r2SCAN+rVV10 gives Br₆CdGe₂ (C2/m, No. 12) (remark: without LO-TO splitting) a highest-frequency Γ mode without LO–TO splitting of 190 1/cm.
PBEsol gives MnCo2Ge (Fm-3m) (-1.5% biaxial strain in the (001) plane) (remark: without LO-TO splitting) a highest-frequency Γ mode without LO–TO splitting of 284 1/cm.
PBEsol predicts that molybdenum tribromide (R-3c, No. 167) (remark: not the ground state; without LO-TO splitting) has a highest-frequency Γ mode without LO–TO splitting of 221 1/cm.
PBEsol gives Ag₄Al₃ (Immm, No. 71) (+1% isotropic strain within the (001) plane) (remark: without LO-TO splitting) a highest-frequency Γ mode without LO–TO splitting of 289 1/cm.
vdW-DF3-opt1 gives InN₄ScY₂ (P4/mmm, No. 123) (+3% isotropic strain within the (001) plane) (remark: without LO-TO splitting) a highest-frequency Γ mode without LO–TO splitting of 512 1/cm.
r²SCAN gives KInO2 (R-3m) (on the lattice of KLuO2) (remark: without LO-TO splitting) a highest-frequency Γ mode without LO–TO splitting of 462 1/cm.
r²SCAN predicts that Cs₃SeTaTe₃ (R3m, No. 160) (remark: without LO-TO splitting) has a highest-frequency Γ mode without LO–TO splitting of 284 1/cm.
HSE06 gives epsilon-tantalum mononitride (P-62m, No. 189) (at 6 gigapascals) (remark: without LO-TO splitting) a highest-frequency Γ mode without LO–TO splitting of 735 1/cm.